{"compound": "Sr2HfRuO6", "space_group": "I4/m", "system": "N on the O site (N_O) (6-fold site), x_N = 16.7%", "method": "PW91", "D(E) averaged from about 0.4 eV below to about 0.4 eV above E_F [states/eV per atom]": 0.323, "degree of spin polarisation around E_F [%]": 13.42, "net spin magnetic moment per cell [Bohr magnetons]": 2.224, "largest atomic spin magnetic moment [Bohr magnetons]": 1.226}
{"compound": "HfTiSi2", "space_group": "P21/m", "system": "biaxially strained by +3% in the ordered crystal's own (100) plane", "method": "PBEsol", "D(E) averaged from about 0.4 eV below to about 0.4 eV above E_F [states/eV per atom]": 0.407}
{"compound": "AlB2-type yttrium diboride", "method": "WC", "D(E) averaged from about 0.4 eV below to about 0.4 eV above E_F [states/eV per atom]": 0.339}
{"compound": "Sn2S2SeTe", "space_group": "P3m1", "system": "As on the S site (As_S) (site 1 of 2), x_As = 25%", "method": "PW91", "D(E) averaged from about 0.4 eV below to about 0.4 eV above E_F [states/eV per atom]": 0.418}
{"compound": "full-Heusler TiFe2Sn", "system": "Co on the Fe site (Co_Fe), x_Co = 25%", "method": "PBEsol", "D(E) averaged from about 0.4 eV below to about 0.4 eV above E_F [states/eV per atom]": 0.518, "net spin magnetic moment per cell [Bohr magnetons]": 0.984, "largest atomic spin magnetic moment [Bohr magnetons]": 0.704}
{"compound": "WSiGe", "space_group": "Pmmn", "method": "PBEsol", "D(E) averaged from about 0.4 eV below to about 0.4 eV above E_F [states/eV per atom]": 0.203}
{"compound": "HfAl", "space_group": "P4/mmm", "method": "PBEsol", "D(E) averaged from about 0.4 eV below to about 0.4 eV above E_F [states/eV per atom]": 0.713}
{"compound": "Ta5NbC3N3", "space_group": "Imm2", "system": "neutral C antisite on the N site (C_N) (next to 5 Ta), 36 atoms per supercell", "method": "PBEsol", "D(E) averaged from about 0.4 eV below to about 0.4 eV above E_F [states/eV per atom]": 0.348}
{"compound": "TiMoS4", "space_group": "P-6m2", "system": "neutral Ti-on-Mo antisite, 24-atom cell", "method": "GFN1-xTB (tight binding)", "D(E) averaged from about 0.4 eV below to about 0.4 eV above E_F [states/eV per atom]": 0.548}
{"compound": "WMo3N4", "space_group": "P-3m1", "method": "LDA", "D(E) averaged from about 0.4 eV below to about 0.4 eV above E_F [states/eV per atom]": 0.417}
{"compound": "Zr2InC MAX phase", "system": "neutral native Zr interstitial (Zr_i), 32 atoms per supercell", "method": "r²SCAN", "D(E) averaged from about 0.4 eV below to about 0.4 eV above E_F [states/eV per atom]": 0.388}
{"compound": "CuAu7", "space_group": "Fm-3m", "system": "neutral Au vacancy (next to 12 Au), 32-atom cell", "method": "PBE", "D(E) averaged from about 0.4 eV below to about 0.4 eV above E_F [states/eV per atom]": 0.289}
{"compound": "L11 PtCu", "space_group": "R-3m", "method": "PBEsol", "D(E) averaged from about 0.4 eV below to about 0.4 eV above E_F [states/eV per atom]": 0.528}
{"compound": "Hf4C3N", "space_group": "Pm-3m", "method": "PBE", "D(E) averaged from about 0.4 eV below to about 0.4 eV above E_F [states/eV per atom]": 0.178, "ΔH_mix relative to HfN (Fm-3m) and HfC (Fm-3m) [meV per atom]": -58.58}
{"compound": "vanadium aluminium carbide MAX phase", "space_group": "P63/mmc", "system": "neutral Al antisite on the vanadium site (Al_V), 32 atoms per supercell", "method": "PBE", "D(E) averaged from about 0.4 eV below to about 0.4 eV above E_F [states/eV per atom]": 0.521}
{"compound": "PtPdZn2", "space_group": "Pmmm", "method": "PBE", "D(E) averaged from about 0.4 eV below to about 0.4 eV above E_F [states/eV per atom]": 0.207}